First-principles data

- tBuNH2 adsorbed on bare Cu(111), coverage 1.14 per nm², intact: vdW-DF2 shortest N(adsorbate)-Cu(surface) bond length 2.27 Å